Calculated properties

MgCaLi₂BrCl₅ [P1, triclinic] was studied in r²SCAN+D3(BJ) (remark: doubtful), where its hole mass (harmonic mean over directions) equals 2.047 m_e.
Zn8S6TeSe [Pm] was studied in r2SCAN, where its hole mass (harmonic mean over directions) equals 0.456 m_e.
MgCa₂Te₃ [Cmcm, orthorhombic] was studied in r2SCAN, where its hole mass (harmonic mean over directions) equals 0.379 m_e and its highest zone-centre vibration of the computed cell equals 245.6 cm⁻¹.
ordered Al₂Se₀.₅S₂.₅ [P1, triclinic] was studied in r²SCAN+rVV10, where its hole mass (harmonic mean over directions) equals 1.488 m_e and its energy of mixing from Al2Se3 and Al2S3 in the Cc structure equals 2.454 meV/atom.
Within PBEsol, KCsPH [P3m1, trigonal] is found to have a hole mass (harmonic mean over directions) of 1.405 m_e, an elastic constant C11 of 25.62 GPa, an elastic constant C12 of 14.66 GPa, an elastic constant C13 of 3.95 GPa and an elastic constant C33 of 10.30 GPa.
Within PBEsol, HgRbLiTe [F-43m, cubic] is found to have a hole mass (harmonic mean over directions) of 0.544 m_e and a median energy of the optical transitions of 2.873 eV.
CdPb₂O₂I₂ [C2/m, monoclinic] was studied in LDA, where its hole mass (harmonic mean over directions) equals 1.128 m_e, its shear modulus (Hill average) equals 17.48 GPa, its Young's modulus (Hill average) equals 44.96 GPa, its highest zone-centre vibration of the computed cell equals 433.1 cm⁻¹, its Poisson's ratio (Hill average) equals 0.286 and its longitudinal speed of sound in a polycrystal equals 2.703 km/s.
ordered Ga₀.₂Sc₀.₄Al₀.₄N [C2, monoclinic] was studied in r2SCAN (remark: doubtful), where its hole mass (harmonic mean over directions) equals 2.878 m_e.